Simulation summary

a-InGaZnO4, O atom (bonded to 3 In and 1 Ga at 1.85 to 2.24 Å), non-defective cell, melt-quench realization 6 | HSE06 on r²SCAN geometries (remark: such values missed their lab check; a learned potential made the glass) | ¹⁷O quadrupolar coupling constant C_Q: -2.12 MHz
indium zinc oxide (amorphous, 1 In per 3 Zn), O atom (bonded to 2 In and 2 Zn; 3.69 Å from the defect) at interstitial H (charge -1; as a hydroxyl; nearest metals Zn at 2.6 Å, In at 2.7 Å, In at 2.8 Å, Zn at 2.9 Å and Zn at 2.9 Å) | r2SCAN (remark: not checked against measurements; a learned potential made the glass; it may ionize in a larger cell; metals trap two of the electrons, and in HSE06 such forms are almost never as stable as charge +1; without the cell's charged background, about 0.2 eV higher per unit of positive charge; with the core hole its sign may differ) | initial-state O 1s core-level shift (CLS) from the mean O binding energy in the defect-free film: 0.39 eV | O 1s BE shift (initial state only, same atom, defective minus pristine): 0.00 eV
amorphous In-Ga-Zn oxide (In:Ga:Zn = 5:1:3), O atom (bonded to 3 In at 2.11 to 2.21 Å), defect-free, quenched sample 1 | HSE06 on r²SCAN geometries (remark: such values missed their lab check; a learned potential made the glass) | ¹⁷O quadrupolar coupling constant C_Q: -3.71 MHz
gas-phase reaction CH3CHNC(CH3)NC(CH2)CH3 → CH3C(CH2)NCCH3 + CH3CHN | CCSD(T)//PBE0-D3(BJ) (remark: not checked against measurements) | enthalpy of reaction at 298 K: 324.8 kJ mol⁻¹
O2* → 2 O* step over Rh(111) with ethylcyclopentadienyl (EtCp) preadsorbed at 1.9 ligands/nm², in-plane cell area 1.57 nm² | rev-vdW-DF2 (remark: this method missed its lab check on clean surfaces' barriers) | activation energy from the adsorbed reactant: 0.06 eV | Ea of the reverse step, with the products adsorbed apart as the reference: 2.42 eV
solution equilibrium [Bi(H2O)8]^3+ + C2H8N2 <=> [Bi(C2H8N2)(H2O)5]^3+ + 3 H2O with water as the solvent, ligand, in any protonation state: ethylenediamine | ωB97M-V/SMD//B3LYP-D4 with no outer waters (remark: this method missed its lab check; the method's mean absolute error on like measurements is 8.1 log units) | log K for binding at 25 °C: 13.6 | ΔG° of reaction at 25 °C: -77.5 kJ mol⁻¹
Ga in place of one Cu atom in the top plane of the Cu(111) surface | RPBE on rescaled rev-vdW-DF2 geometries (remark: the same calculation in rev-vdW-DF2 missed its lab check on pure metals) | reaction energy of Ga-for-Cu substitution by GaH3 gas, with 3/2 H2(g) and solid Cu as by-products: -1.85 eV | segregation energy E_seg with respect to the same type of site at a depth of 4.1 Å (negative if this site is favoured): -0.34 eV
bcc Ta(110) / bcc W(110) junction, bottom-up layer order, up to 2.1% applied strain, close-packed rows parallel | PBEsol+SOC + Landauer transport (remark: the same calculation in r2SCAN missed its lab check; an idealized interface) | RA: 1.18 fΩ m² | mean electron reflection probability for incidence from the lower Ta: 73.9 % | mean electron reflection probability for incidence from the upper W: 34.5 % | Landauer conductance per unit area: 0.4578 ×10¹⁵ S/m²
Co at the symmetric Σ11 (113)[1-10] tilt GB in face-centered cubic Ir, on Ir sites, solute coverage 8.16 atoms/nm² | PBEsol | m_Co, magnetic moment of the Co solute: 1.42 μB
bare Ru(0001), N atom (in C4H12N2Ti; bonded to 2 C and Ti, and to Ru of the surface) of the adsorbed product of the step Ti(NMe2)3* → Ti(NMe2)2* + NMe2* (earlier: Ti(NMe2)4 dissociates at its bond to NMe2), coverage 0.99 per nm² | PBEsol ΔSCF on r²SCAN+rVV10 geometries (remark: not checked against measurements; the product may have lower forms) | ΔEB(N 1s) vs. gas-phase Ti[N(CH3)2]4 (N bonded to 2 C and Ti) after adding Φ of the adsorbate-free surface to the Fermi-referenced EB: 0.69 eV
the reaction CH3CH(CH3)NCH(O)CHNCH(CH3)CH3* → iPr-dad* + O* on Ni(111), iPr-dad: 1,4-diisopropyl-1,4-diazabutadiene | harmonic transition-state theory on RPBE//rev-vdW-DF2 | log10 of the forward rate constant in s⁻¹ at 200 °C: 6.7 | log10 of the forward rate constant in s⁻¹ at 300 °C: 7.8 | log10 of the forward rate constant in s⁻¹ at 400 °C: 8.6 | log10 of the reverse rate constant in s⁻¹ at 300 °C, per site at unit coverages: -0.9
[PdCl(H2O)3]⁺ + Cl⁻ ⇌ [PdCl2(H2O)2] + H2O in water | ωB97M-V/SMD//B3LYP-D4 with no outer waters (remark: this method missed its lab check; the method's mean absolute error on like measurements is 8.1 log units) | log K for binding at 25 °C: 13.6 | ΔG° of reaction at 25 °C: -77.7 kJ mol⁻¹
gas-phase dissociative electron attachment e⁻ + Ti(MeCp)I3 → TiI3⁻ + MeCp | ωB97M-V//ωB97X-D3(BJ) (remark: not checked against measurements; far from the other functionals) | thermochemical threshold Eth(0 K): 0.33 eV
hydroxyl-terminated bixbyite Y2O3(111) with 3.1 bridging OH groups per square nanometer, band of the bend of OH bonded to three Y (the lower in wavenumber of 2 such; 6 modes per cell), in-plane cell area of 1.9 nm² | PBEsol (remark: not checked against measurements; rough, from few k-points) | infrared intensity per cell, sum of the two in-plane polarizations: 990 km/mol
Pca2₁ HfO2 with 6.25% Ca on cation sites, compensated by vacancies on 3.12% of O sites, (111) film, εxx = εyy = 0%, single SQS cell (Hf30Ca2O62) | LDA (remark: not checked against measurements) | cell parameter a: 5.186 Å | unit-cell dimension along the b axis: 4.982 Å | lattice parameter c: 5.042 Å
amorphous TiO2 with 4.1 OH per nm², reaction O-H* + HfCl4 → O-HfCl3* + HCl at a full inhibitor layer of pyridine (bound by pyridine + H* → C5H6N*; 1.4 per nm²), less one molecule per cell,, 1.46 nm² cell | r²SCAN+rVV10 (remark: one patch of a glass that a learned potential made) | Bader charge of the reacting H atom at the transition state: 0.47 e | Bader charge of the reacting Hf atom at the transition state: 2.54 e | Bader charge of the reacting Cl atom at the transition state: -0.52 e